Calculated properties

| compound | space group | theory | result |
|---|---|---|---|
| Ba2Pt2Cu | Immm | DFT-r2SCAN | average partial charge on barium by Bader partitioning 1.20 e; average partial charge on platinum by Bader partitioning -1.12 e; average partial charge on copper by Bader partitioning -0.16 e |
| NpSe$_2$S | P2$_1$/m | r2SCAN+rVV10 shifted to the HSE06 gap | RI at 589 nm (close to the ab-plane normal) 3.09; real part of the refractive index for E ∥ b at 589 nm 3.36; index of refraction at 8° to the a-axis for a wavelength of 589 nm 3.52 |
| YAgTe$_2$ | C2 | r2SCAN+rVV10 | average partial charge on silver by Bader partitioning 0.18 e; average partial charge on yttrium by Bader partitioning 1.86 e; average partial charge on tellurium by Bader partitioning -1.02 e |
| Ba$_2$RhSb | Amm2 | r2SCAN+rVV10 | ε$_2$ at 0.5 eV excluding the intraband (Drude) term 6.2; ε$_2$ at 0.75 eV excluding the intraband (Drude) term 5.6; ε$_2$ at 1 eV excluding the intraband (Drude) term 5.8; ε$_2$ at 1.25 eV excluding the intraband (Drude) term 12; ε$_2$ at 1.5 eV excluding the intraband (Drude) term 19; ε$_2$ at 2 eV excluding the intraband (Drude) term 14 |
| (AsCl$_4$)(AsF$_6$) | P4/n | r2SCAN+rVV10 | shear elastic modulus 8.1 GPa; elastic modulus (E) 20.8 GPa; Poisson's ratio σ 0.29; mass per unit volume 3.02 g cm⁻³; modulus of hydrostatic compression 16.3 GPa; universal anisotropy 0.55 |
| Co-1212 (Sr$_2$YCu$_2$CoO$_7$) | - | r2SCAN+U shifted to the HSE06 gap | long-wavelength refractive index 2.20; electronic dielectric constant 4.84; refractive index n (λ = 589 nm) 2.36; Δn (long-wavelength limit) 0.227; optical birefringence at 589 nm 0.354; Abbe number 8.2 |
| tetragonal WSi$_2$ | - | DFT-r2SCAN | EFG tensor eigenvalue V$_{zz}$ for W -17.8 ×10²¹ V/m²; asymmetry parameter of the electric field gradient at W 0.00; EFG tensor eigenvalue V$_{zz}$ for Si -1.00 ×10²¹ V/m²; asymmetry parameter of the electric field gradient at Si 0.00 |
| La$_2$Cu$_3$AuAl$_4$ | P-4m2 | DFT-r2SCAN | distance between the nearest copper and aluminum atoms 2.49 Å; distance between the nearest gold and aluminum atoms 2.56 Å; distance between the nearest lanthanum and aluminum atoms 3.29 Å |
| La$_3$Ta$_2$N$_5$S$_2$ | I4/mmm | GW (G₀W₀@r2SCAN) | computed smallest valence-to-conduction band separation at the same k-point 1.19 eV; VBM quasiparticle weight Z 0.73; quasiparticle residue at the bottom of the conduction band 0.79; computed E$_g$^SOC 0.87 eV; computed minimum vertical band gap in the presence of SOC 1.08 eV |
| CeRu4P12 | Im-3, cubic | DFT-r2SCAN | E(VB) − E(VB−1) in the spin channel of the valence-band maximum 0.00 eV |
| CsSi$_3$O$_6$(OH) | P2$_1$2$_1$2$_1$ | r2SCAN + spin-orbit coupling | hole-band spin splitting 1 meV; conduction-band spin splitting Δ$_c$ 0.00 meV |
| dugganite-type Pb$_3$Mn$_3$(TeO$_6$)(PO$_4$)$_2$ | - | r2SCAN+U | average spin moment m$_s$ per Mn site including the moments it induces 5 μ_B |
| Ta$_3$Mn$_2$Rh | P4/mmm | DFT-r2SCAN | distance between the nearest tantalum and manganese atoms 2.62 Å; distance between the nearest tantalum and rhodium atoms 2.79 Å |
| LaZn$_2$Al$_3$ | P6/mmm | DFT-r2SCAN | ε$_2$ at 3 eV excluding the intraband (Drude) term 16; ε$_2$ at 5 eV excluding the intraband (Drude) term 6.5 |
| Rb$_2$LiCrCl$_6$ | P-3m1 | r2SCAN+U+rVV10 | ΔE$_{hull}$ 0.0 meV atom⁻¹; mass per unit volume 3.01 g cm⁻³ |
| Na5MoO4N | Cmcm | DFT-r2SCAN | K$_0$ 64 GPa |